Simulation summary

vdW-DF3-opt1 gives Ga₂B₂P₃Sb (space group P3m1, No. 156) a N(E) within ~0.4 eV of EF of 0.205 states/eV per atom. v2-sregTM gives AuIn₄Sb (space group R3̄m, No. 166) a N(E) within ~0.4 eV of EF of 0.420 states/eV per atom. DFT-r2SCAN predicts that Cr₆CoRh (space group Pm3̄, No. 200) (superlattice with a 1 + 1 repeat) has a V/N of 11.7 A^3/atom. DFT-PBEsol gives MnAsTe₂ (space group R3̄m, No. 166) (superlattice with a 2 + 2 repeat) a N(E) within ~0.4 eV of EF of 0.695 states/eV per atom, a spin polarisation of the electronic states near the Fermi level of -27.07 % and a max. atomic spin moment ms of 3.634 μB. DFT-r2SCAN gives Hg₅ZnS₂Te₄ (space group P3m1, No. 156) an E_form of -0.24 eV atom⁻¹. mBEEF gives TaNbIr₆ (space group P3̄m1, No. 164) (superlattice with a 2 + 2 repeat) a V/N of 14.3 A^3/atom. HSE06+D3 gives InHSe (space group P-1) a V/N of 25.2 A^3/atom. PET-OMAD-S (machine-learned potential) predicts that Ir4In3Pb3 (space group P2/c) (2 + 2 superlattice) has a K0 of 124 GPa. OFR2 predicts that BaCo₃Pb₂ (space group P6/mmm, No. 191) (remark: doubtful) has a magnetic moment per atom of 0.13 μB/atom. mBEEF predicts that NbMoAs4 (space group P2/c) (2 + 2 superlattice) has a N(E) within ~0.4 eV of EF of 0.360 states/eV per atom. HSE06+D3 gives a sheet of NbS₂H (2L, θ = 180°, S atop S) an IP of 6.95 eV. vdW-DF3-opt1 gives orthorhombic platinum monosilicide a calculated VBM–CBM gap of 0.00 eV. As measured, PtSi (Pnma) has a band gap of 0 eV (B31, a metal, no gap).